Calculated properties

At the HSE06 hybrid DFT level, Lu₂FeZnO₆ (R3̄, no. 148) shows a lowest optical-branch frequency at the BZ center (negative for an imaginary mode) of -767.6 1/cm. At the r2SCAN meta-GGA level, Ag₂AcLaSe₄ (P2/m, no. 10) shows an E_form of -1.45 eV/atom. According to MACE-MPA-0 (machine-learned potential), Rb2NaLiZn2O4 (Cm) has an elastic Debye temperature θD of 300.6 K. According to r2SCAN meta-GGA, Sc₄RhIn (P4/mmm, no. 123) (keeping the Hf₄RhIn lattice) (remark: without LO-TO splitting) has a highest Γ-point phonon frequency of 282 1/cm. At the HSE06+D3(BJ) level, BiP₃S₂Te₄ (R3m, no. 160) shows a theoretical VBM–CBM gap of 0.20 eV. According to DFT (PBEsol), Cd₃ZnO₄ (P4̄3m, no. 215) has an E_form of -1.11 eV/atom. At the r2SCAN+SOC level, MgYAlSn₂ (P3m1, no. 156) shows a DOS within ~0.2 eV of EF of 0.156 states/eV per atom. According to HSE06 hybrid DFT, Ti₂Cr₃Mo (R3̄m, no. 166) has a cell volume per atom of 13.9 Å³ per atom.